Computed values

Formula, Space group, System, Method, Remark, Net spin moment of the cell [μB], Largest spin moment on one atom [μB]
CoMg2O4, "Fd-3m, no. 227", "Ni on the Co site, 1 in 4", LDA+U, -, 1.062, 3.114
SiGe5N8, Pm, "neutral N vacancy (site 1 of 8), 28-atom cell", DFT-PBE, "doubtful: the moment doesn't fit the electron count, so bands are partly filled on this k-mesh", 0.851, 0.100
Co3F8Li4O, "Cm, no. 8", "Fe on the Co site (site 2 of 3), 1 in 9", r2SCAN+rVV10, -, 28, 3.533
rutile (titanium dioxide), -, "neutral interstitial Li, 24-atom cell", DFT-PBEsol, doubtful, 0.145, 0.021